Formula, Symmetry, Functional, Net magnetic moment [μB/atom]
CuPd3Sc4, P4/mmm, r²SCAN, 0.0
ordered Hg0.8Cd0.2Se, I-4, r²SCAN, 0.0
B11Rh18, P1, r²SCAN, 0.0
Ca5Bi3O, I4/mcm, r²SCAN, 0.0